{"formula": "silicon (Si)", "case": "substitutional rhodium impurity, neutral, 1 unpaired electron", "xc": "r2SCAN meta-GGA", "remark": "rough, as its electronic state depends on the k-points", "on-site IFC of Rh (softest axis) [eV/Å²]": 13.5, "on-site force constant of Rh along the intermediate principal axis [eV/Å²]": 13.5, "maximum principal value of the onsite force-constant tensor Φ_ii of the rhodium atom [eV/Å²]": 16.4}